Calculated properties

When thermal ALD of TiAl on Al-terminated γ-TiAl(110) from Ti(CH3)Cl3, then Al(N(CH3)2)3, then H2 (doses: 10 Pa for 2 s then 100 Pa for 10 s then 100 Pa for 10 s, with 5 s purges) is calculated with a mean-field microkinetic model on optB88-vdW//rev-vdW-DF2 (worse than guessing on published processes) (remark: this model missed its lab check; growth from the precursor alone may be false; the model has no sink for the precursor's carbon, so any that stays limits growth; saturation is unsure, as dense layers rebuild the surface; no growth of TiAl, with solid TiC favoured; that may be false, as this functional puts deposition too far uphill; the precursor alone deposits more if its residues can form a compound), the net Al deposition per ALD cycle at 400 °C is -0.0087 atoms/nm² and the net Ti deposition per ALD cycle at 400 °C is 0.00 atoms/nm².
When an iron-on-indium substitution (Fe_In) in ZnInGaO4 (indium gallium zinc oxide) (R3m) (modeled as ordered, net defect charge +2 e, 2S = 3, defects at 1 × 10²⁶ m⁻³, scattering by free carriers omitted) is calculated with r2SCAN + T-matrix and Boltzmann transport (remark: this method missed its lab check on dopants that give free carriers; the defect's scattering is probably a little low; leaves out scattering by the defect's spin or reorientation; the change in the bonds probably reaches beyond the atoms calculated; the real, disordered material conducts heat much less well), the κ_ph(300 K) along c is 14.7 W/(m K).
When an interstitial hydrogen atom complexed with a carbon-on-boron substitution (H_i–C_B) in h-boron nitride (P63/mmc) (at the measured lattice, charge +1, spin 1/2, about C3v symmetry, nucleus: N with 3 B at 1.47 Å, 1.79 Å from the atom with the most spin) is calculated with PBEsol on HSE06 geometries (remark: this charge is never the stable one), the isotropic ¹⁴N hfcc is 9.91 MHz, the ¹⁴N dipolar HFCC A_dip (A∥ = A_iso + 2A_dip) is 5.14 MHz, the ¹⁴N quadrupole coupling constant e²qQ/h is 0.95 MHz and the Voronoi spin population of the atom is 0.095 electrons.
When the Ge_Ga defect near the interface of SiO2 with the polar faces of GaN (distance from interface 1 3.2 Å, within GaN, (0001) Ga-face in contact with SiO2) is calculated with HSE06 (remark: one site in one model; this method missed its lab check), the E_t − E_v (+1/0), GaN is 2.93 eV.
When a slab model of the orthorhombic Pca21 ZrO2 (111) surface (free-standing, 6 cation layers) (polar axis c, each 1 by 2 cell of 92 Å² takes up 2 OH⁻ on the positive face and as many H⁺ on the negative, and has 1 O vacancy plus mid-film doping with 2 La for Zr) is calculated with one-shot HSE06 on r2SCAN+rVV10 orbitals and geometries (remark: not checked against measurements), the energy of solution of lanthanum from hexagonal La2O3, forming monoclinic ZrO2 is 0.523 eV per La.
We ran r2SCAN with HSE06 band edges on an interstitial chlorine atom (Cl_i) in rutile (titanium dioxide) (remark: a lower state may be missing; a further charge may be stable; the guest may have taken a host atom's site) and found that its highest stable charge q is 5 e.
When interstitial H near the HfO2/InP(001) interface, the InP being In-terminated (0.5 Å into the amorphous HfO2 from interface 2, the lower cation-terminated (001) face of InP against HfO2, bonded to 1 H at charge +1, bonded to 1 Hf + 1 In at charge -1) is calculated with HSE06 (remark: one site in one model; one charge is only metastable; the defect moves or rebonds away from this site; a charge may be bound only by the small cell; this method missed its lab check), the trap energy E_T − E_v in InP band-edge reference, vertical transition 0 → +1 is 1.40 eV, the reorganization energy in the final charge state, q = 0 → +1 is 0.47 eV and the 1D configuration coordinate offset ΔQ, charge states +1/0 is 5.1 amu^½ Å.
We ran rev-vdW-DF2 on the band of the rock of GeH2 bonded to Ge (mixed with the wag of H bonded to Ge and Si; rock of GeH2 bonded to two Ge; one mode per cell) at the reacting site after the step Ge2H6(g) → Ge2H5* + H* (at the two atoms of one dimer (bare Ge and bare Ge)) on clean Si(001)-2×1 (2.4 nm² cell) (remark: the product may have lower forms) and found that its band position (harmonic approximation) is 412 1/cm.
We ran r2SCAN on an additional boron atom in the amorphous TaB2 matrix (starting positions at the largest voids, after relaxation, mean over sites) (remark: a learned potential made the glass) and found that its Bader charge of B at the transition state of the easiest hop is -0.43 e, its volume enclosed by the zero-flux surfaces around B at the lowest-barrier hop's saddle point is 8.2 Å³, its magnetic moment of B at the easiest hop's saddle is 0 μB and its shortest interatomic distance to B at the saddle point of the minimum-barrier jump is 1.67 Å.
We ran rev-vdW-DF2 on SiH2Cl2(ads) → SiH2Cl(ads) + Cl(ads) on TaSi2(10-12) (Si termination, F precoverage 15.7 nm⁻²) (slab cell with a surface area of 1.53 nm²) (remark: this method missed its lab check on clean surfaces' barriers; the layer has a lower arrangement that the search missed; the surface itself rearranges; counts from the reactant's rearranged layer; the top may be too high, as its layer is in a higher form than the reactant's; the search may have missed a lower arrangement of the layer; may include a further rebuilding of the surface; it binds differently on the clean surface) and found that its coverage-induced shift of the transition-state energy from its clean-surface value, both relative to the gas phase is 3.28 eV.
We ran HSE06 ΔSCF on r2SCAN+rVV10 geometries on a Cl atom (bonded to Al; accepting an H bond from O) of intact adsorbed AlMeCl2 on non-crystalline HfO2 carrying 6.7 OH per nm² of surface (coverage = 0.84/nm2) (remark: not checked against measurements; one small patch, and a learned potential made the glass; partly dissociated, with a bond stretched by over 18%) and found that its core-level Cl 2p3/2 binding-energy shift (relative to Cl bonded to Al in gaseous AlMeCl2) is -2.89 eV.
We ran harmonic transition-state theory on optB88-vdW//rev-vdW-DF2 on the reaction Al(MeCp)(CH3)2* → Al(CH3)2* + (MeCp)* on Al-terminated D023-ZrAl3(110) (remark: the same calculation in rev-vdW-DF2 missed its lab check on barriers; no saddle, as the path falls straight to the products) and found that its 200 °C forward rate constant, log10(k/s⁻¹) is 11.8, its 300 °C forward rate constant, log10(k/s⁻¹) is 12.0, its 400 °C forward rate constant, log10(k/s⁻¹) is 12.1, its common logarithm of the rate constant of the back reaction in s⁻¹ per site, at 300 °C and unit coverages is 8.4 and its log10 of the reactive sticking probability at 300 °C is 0.0.
When CHF3 adsorbed on germanium (100)-(2×1) with one OH and one H on every dimer, the OH groups lined up on the same side of the row (not dissociated, surface concentration 0.78E14 cm-2) is calculated with ωB97M-V//r2SCAN+rVV10 (remark: not checked against measurements), the E_ads (negative for stable adsorption) is -0.38 eV.
When an ordered monolayer of the carboxylic acid C13H10O2 (R-COOH → RCOO* + ½ H2, R = biphenyl-4-yl) on (111) face of bare silver is calculated with r2SCAN+rVV10 on rev-vdW-DF2 geometries (remark: not checked against measurements; a small difference, which magnifies errors), the energy change per molecule added on taking the packing density from 3.47 to 3.97 per nm² (negative if energy is released) is -1.2 eV and the energy change per molecule added on taking the packing density from 3.97 to 4.63 per nm² (negative if energy is released) is -2.2 eV.
We ran HISS on N on O's site in amorphous In-Ga oxide (In:Ga = 1:5) (mean over sites) (remark: a learned potential made the glass; not checked against measurements, and a related check on crystals missed; a single hole may be bound too weakly) and found that its trap depth E_c − E_t (1+/0) is 1.88 eV, its trap depth E_c − E_t (0/1−) is 1.42 eV, its trap level E_t − E_v (1+/0) is 2.28 eV and its trap level E_t − E_v (0/1−) is 2.74 eV.
When the reaction Si-O-H* + Sn(NMe2)4 → Si-O-Sn(NMe2)3* + HNMe2 (next cycle's ligand exchange; following O-H* + SiCl4 → O-SiCl3* + HCl and then O-SiCl3* + H2O → O-SiCl2(OH)* + HCl and then O-SiCl2(OH)* + H2O → O-SiCl(OH)2* + HCl and then O-SiCl(OH)2* + H2O → O-Si(OH)3* + HCl; the grafted Si is bonded to one O of the surface) on (101)-oriented alpha-cristobalite SiO2 with a silanol number of 4.9 OH/nm2 (all single silanols) (A_cell = 1.63 nm²) is calculated with r2SCAN+rVV10, the computed thin-slab band gap including surface states before the reaction is 6.56 eV, the computed transition-state bandgap of the thin slab with surface states included is 3.48 eV and the computed band gap of the thin slab after the reaction step (surface states included, any gas-phase product removed) is 3.58 eV.